Calculated properties

[HISS] O interstitial near the m-HfO2(001)/a-SiO2 interface, 5.1 Å into the monoclinic HfO2 from interface 2, bonded to 3 Hf + 1 O at charge +2, bonded to 3 Hf at charge -2 (remark: one site in one model; the defect moves or rebonds away from this site; not converged with the cell's size; the same calculation in HSE06 missed its lab check): transition level above valence band of monoclinic HfO2 (+2/0) = 1.51 eV